BiCrO<sub>4</sub> (space group P2/c) / r2SCAN+U+rVV10 / K/G: 2.55 / longitudinal sound velocity v<sub>L</sub>: 4.21 km s⁻¹ / v<sub>t</sub>: 2.14 km s⁻¹ / mean acoustic wave velocity: 2.40 km s⁻¹ / Debye temperature (Θ<sub>D</sub>): 293 K / κ<sub>ph</sub>,min: 0.80 W/mK
Sc<sub>12</sub>Cu<sub>6</sub>In (space group Im-3) / DFT-r2SCAN / n(Sc 3d) per atom summed over filled states: 1.9 / E<sub>F</sub>-referenced center of mass of the occupied Sc 3d partial DOS: -1.48 eV / n(Cu 3d) per atom summed over filled states: 9.7 / E<sub>F</sub>-referenced center of mass of the occupied Cu 3d partial DOS: -3.81 eV / n(In 5s) per atom summed over filled states: 1.3 / E<sub>F</sub>-referenced center of mass of the occupied In 5s partial DOS: -6.14 eV
K<sub>2</sub>CaUSe<sub>4</sub> (space group P2/m) / r2SCAN+rVV10 / density of states effective mass for electrons: 3.3 m_e / effective density of states for electrons at T = 300 K: 1.5e+20 cm^-3 / energy separation to the next conduction band of the same spin: 0.18 eV / separation between the spin-up and spin-down conduction band minima: 0.93 eV / hole effective mass: 1.7 m_e / density-of-states mass m<sub>d</sub>* for holes: 2.3 m_e
CoS (space group P4/nmm) / r2SCAN+rVV10 / real relative permittivity (n² − k²) at 633 nm: 5.5 / imaginary part of the dielectric function at 633 nm: 16
ScNb<sub>5</sub> (space group Cmmm) / DFT-r2SCAN / Sc 3d partial density of states at the Fermi level per eV per Sc atom: 0.96 / Nb 4d partial density of states at the Fermi level per eV per Nb atom: 1.06
RbPdPaS<sub>3</sub> (space group Cmcm) / r2SCAN+rVV10 / normalized first moment of the occupied Pa 5f projected density of states about the VBM: -1.81 eV / n(S 3p) per atom summed over filled states: 4.5 / normalized first moment of the occupied S 3p projected density of states about the VBM: -3.47 eV
Sc<sub>4</sub>AuZn<sub>3</sub> (space group P4/mmm) / DFT-r2SCAN / intensity reflection coefficient at 450 nm: 43 % / intensity reflection coefficient at 550 nm: 45 % / intensity reflection coefficient at 633 nm: 47 % / intensity reflection coefficient at 650 nm: 48 %
NaCuSc<sub>2</sub>Cl<sub>8</sub> (space group P-1) / DFT-HSE06 / theoretical minimum direct band gap: 2.55 eV / theoretical band gap in the presence of spin-orbit coupling: 2.54 eV